With DFT-PBEsol, we obtain for the neutral point defect V$_{\mathrm{As}}$ in tetragonal ordered AlP$_{0.6}$As$_{0.4}$ (I-4m2) (simulation box of 50 atoms) a net spin moment of the cell of 1 μB and a largest spin moment on one atom of 0.045 μB. With DFT-PBE, we obtain for Nb substituting for W in HfWO5 (Pmma) (1 in 4) (remark: doubtful) a net spin moment of the cell of 0.964 μB. With vdW-DF, we obtain for the neutral point defect V$_{\mathrm{Mg}}$ (site 3 of 3) in monoclinic ordered Mg$_{0.5}$Zn$_{0.5}$O (Pm) (simulation box of 24 atoms) a net spin moment of the cell of 2 μB and a largest spin moment on one atom of 0.489 μB. With DFT-PBEsol, we obtain for the neutral point defect V$_{\mathrm{Sc}}$ in rhombohedral YScAl$_{2}$N$_{4}$ (R-3m) (simulation box of 32 atoms) (remark: doubtful: the moment doesn't fit the electron count, so bands are partly filled on this k-mesh) a net spin moment of the cell of 1.831 μB and a largest spin moment on one atom of 0.159 μB. With LAK, we obtain for the neutral point defect V$_{\mathrm{As}}$ in rhombohedral Mg$_{2}$AsI (R3m) (simulation box of 28 atoms) (remark: doubtful) a net spin moment of the cell of 1 μB. With DFT (LDA), we obtain for the point defect Se$_{\mathrm{As}}$ in wurtzite AlAs (P6$_{3}$mc) (1/18 substitution) (remark: doubtful) a net spin moment of the cell of 0.001 μB and a largest spin moment on one atom of 0.000 μB. Calculations on a neutral Te-on-Bi antisite (site 1 of 3) in Bi3SbS2Te4 (Cm) (30-atom cell) with rev-vdW-DF2 (remark: doubtful) yield a net spin moment of the cell of 0.333 μB and a largest spin moment on one atom of 0.062 μB. Calculations on a neutral O vacancy (next to 2 Zr) in Ba2ZrSnO6 (P4/mmm) (30-atom cell) with PBE+rVV10L (remark: doubtful: the moment doesn't fit the electron count, so bands are partly filled on this k-mesh) yield a net spin moment of the cell of 0.543 μB and a largest spin moment on one atom of 0.037 μB. Calculations on the point defect Bi$_{\mathrm{Se}}$ in beta-InSe (P6$_{3}$/mmc) (1/16 substitution) with PBE+rVV10L (remark: doubtful) yield a net spin moment of the cell of 0.321 μB and a largest spin moment on one atom of 0.100 μB. With DFT-PBE, we obtain for the point defect Pb$_{\mathrm{In}}$ in tetragonal InSi$_{2}$TaO$_{8}$ (I-4m2) (1/4 substitution) a net spin moment of the cell of 0.929 μB and a largest spin moment on one atom of 0.185 μB. With DFT-PBEsol, we obtain for the point defect Ti$_{\mathrm{In}}$ (site 2 of 6) in triclinic In$_{6}$AlAs$_{7}$ (P1) (1/12 substitution) (remark: doubtful: the moment doesn't fit the electron count, so bands are partly filled on this k-mesh) a net spin moment of the cell of 0.889 μB and a largest spin moment on one atom of 0.621 μB. With DFT-PBEsol, we obtain for the point defect Al$_{\mathrm{Sn}}$ in rhombohedral ZnSnO$_{3}$ (R32) (1/8 substitution) (remark: doubtful: the moment doesn't fit the electron count, so bands are partly filled on this k-mesh) a net spin moment of the cell of 0.856 μB and a largest spin moment on one atom of 0.090 μB. With DFT-PBEsol, we obtain for the neutral point defect V$_{\mathrm{Ge}}$ in orthorhombic TiGeO$_{4}$ (Cmmm) (simulation box of 24 atoms) a net spin moment of the cell of 4 μB and a largest spin moment on one atom of 0.849 μB. With DFT-PBE, we obtain for Sb substituting for Sn in HfSnSi2O8 (I-4m2) (1 in 4) a net spin moment of the cell of 0.924 μB and a largest spin moment on one atom of 0.277 μB. With DFT-r2SCAN, we obtain for the neutral point defect F$_{\mathrm{i}}$ in rock-salt CsF (simulation box of 32 atoms) a net spin moment of the cell of 0.999 μB and a largest spin moment on one atom of 0.249 μB. Calculations on a neutral Cd vacancy in fluorite CdF2 (Fm-3m) (24-atom cell) with DFT-PBEsol yield a net spin moment of the cell of 2 μB and a largest spin moment on one atom of 0.147 μB. Calculations on the neutral point defect Se$_{\mathrm{Pb}}$ (next to 5 S and 1 Se) in triclinic Pb$_{3}$S$_{2}$Se (P-1) (simulation box of 36 atoms) with PW91 (remark: doubtful: the moment doesn't fit the electron count, so bands are partly filled on this k-mesh) yield a net spin moment of the cell of 0.689 μB and a largest spin moment on one atom of 0.205 μB. With DFT-PBE, we obtain for Ga substituting for C in CaCN2 (R-3m) (1 in 8) (remark: doubtful) a net spin moment of the cell of 0.437 μB and a largest spin moment on one atom of 0.095 μB. Calculations on the neutral point defect V$_{\mathrm{P}}$ (site 1 of 6) in monoclinic InGa$_{2}$Al$_{3}$P$_{6}$ (Cm) (simulation box of 36 atoms) with PBE+D3 (remark: doubtful: the moment doesn't fit the electron count, so bands are partly filled on this k-mesh) yield a net spin moment of the cell of 0.629 μB and a largest spin moment on one atom of 0.160 μB. With DFT-PBEsol, we obtain for In substituting for Ge in GeSi2O6 (C2) (1 in 4) a net spin moment of the cell of 1 μB and a largest spin moment on one atom of 0.089 μB. Calculations on the neutral point defect V$_{\mathrm{N}}$ (site 1 of 2) in β-Ge$_{3}$N$_{4}$ (simulation box of 28 atoms) with optB86b-vdW (remark: doubtful) yield a net spin moment of the cell of 0.446 μB and a largest spin moment on one atom of 0.052 μB. With SCAN, we obtain for the point defect P$_{\mathrm{O}}$ (site 7 of 8) in monoclinic HfZrTi$_{2}$O$_{8}$ (Pm) (1/16 substitution) a net spin moment of the cell of 1 μB and a largest spin moment on one atom of 0.357 μB. Calculations on the neutral point defect Pt$_{\mathrm{Sn}}$ (site 2 of 2) in trigonal Sn$_{3}$PtSe$_{8}$ (P-3m1) (simulation box of 36 atoms) with DFT (LDA) (remark: doubtful) yield a net spin moment of the cell of 0.000 μB. With DFT-PBEsol, we obtain for the point defect Sn$_{\mathrm{In}}$ (4-fold site) in orthorhombic Ca$_{2}$In$_{2}$O$_{5}$ (Ima2) (1/8 substitution) (remark: doubtful) a net spin moment of the cell of 0.259 μB and a largest spin moment on one atom of 0.037 μB. Calculations on the point defect Bi$_{\mathrm{Mg}}$ in MgO (1/16 substitution) with DFT-PBEsol (remark: doubtful: the moment doesn't fit the electron count, so bands are partly filled on this k-mesh) yield a net spin moment of the cell of 0.593 μB and a largest spin moment on one atom of 0.130 μB. Calculations on the point defect Cd$_{\mathrm{In}}$ (site 3 of 3) in trigonal ordered In$_{0.5}$Ga$_{0.5}$P (P3m1) (1/9 substitution) with SCAN (remark: doubtful) yield a net spin moment of the cell of 0.003 μB and a largest spin moment on one atom of 0.000 μB. Calculations on the point defect Sr$_{\mathrm{Cs}}$ in rhombohedral ordered Cs$_{0.5}$K$_{0.5}$H (R-3m) (1/7 substitution) with DFT-PBEsol (remark: doubtful: the k-mesh, or the interpolation on it, may be too coarse) yield a net spin moment of the cell of 0.402 μB and a largest spin moment on one atom of 0.012 μB. Calculations on Hg substituting for Al in AlB3N4 (Pm) (1 in 4) with rev-vdW-DF2 yield a net spin moment of the cell of 0.999 μB and a largest spin moment on one atom of 0.280 μB. With rev-vdW-DF2, we obtain for the point defect Nb$_{\mathrm{Mo}}$ in MoO$_{3}$-II (P2$_{1}$/m) (1/8 substitution) a net spin moment of the cell of 1 μB and a largest spin moment on one atom of 0.427 μB. With DFT-PBEsol, we obtain for a neutral Sn vacancy in SnSi4C5 (P3m1) (40-atom cell) (remark: doubtful: the moment doesn't fit the electron count, so bands are partly filled on this k-mesh) a net spin moment of the cell of 1.127 μB and a largest spin moment on one atom of 0.338 μB. Calculations on the neutral point defect V$_{\mathrm{Sc}}$ (site 2 of 2) in triclinic ordered Sc$_{0.5}$In$_{0.5}$N (P-1) (simulation box of 24 atoms) with DFT-r2SCAN (remark: doubtful: the moment doesn't fit the electron count, so bands are partly filled on this k-mesh) yield a net spin moment of the cell of 2.807 μB and a largest spin moment on one atom of 0.281 μB. Calculations on B substituting for Si in SiO2 (I4/mcm) (1 in 8) with RPBE+D3 yield a net spin moment of the cell of 0.999 μB and a largest spin moment on one atom of 0.131 μB.